| crystal | system | theory | remark | n-type Schottky barrier with polarisation pointing away from the interface [eV] | electron Schottky barrier height with polarization pointing toward the interface [eV] | hole barrier height for polarization directed away from the interface [eV] | Schottky barrier for holes ΦBp (P toward the contact) [eV] |
|---|---|---|---|---|---|---|---|
| a shorted capacitor of polar (Pca21) Hf0.5Zr0.5O2 (001) between Ni(001) electrodes | 8 cation planes thick, ordered alloy, fcc Ni strained to fit the film, abrupt single-domain model, polarization counted from cubic fluorite | PBEsol with a finer k-mesh on r2SCAN+rVV10 geometries | the same calculation in HSE06 missed its lab check | 1.83 | 1.99 | 2.21 | 2.05 |
| tetragonal PbTiO3(001) thin film (space group P4mm) with vanadium (001) top and bottom electrodes shorted together | thickness 17 cation planes, terminated by TiO2, body-centered cubic vanadium strained to match the ferroelectric, abrupt junctions, single-domain state | r2SCAN+rVV10 | the same calculation in HSE06 missed its lab check; the electrode is strained by up to 7.9%; sensitive to the k-mesh; carriers spilled into the film in r2SCAN+rVV10, so barriers and fields reflect a pinned band edge, not the interface | -0.01 | -0.29 | 2.00 | 2.28 |